r2SCAN+D4 predicts that YCuI$_{4}$(212) (space group #125) has a γ$_{surf}$ of 0.13 J/m². r2SCAN predicts that BaSrYTaO$_{6}$ (space group #7) has a calculated bandgap energy of 4.29 eV. RPBE gives V$_{3}$SbTe$_{2}$(021) (space group #63) (slab: large) a RPBE adsorption energy of H of 0.01 eV. r2SCAN+rVV10 predicts that NaLaSe$_{2}$ (space group #166) has a compression modulus of 38 GPa.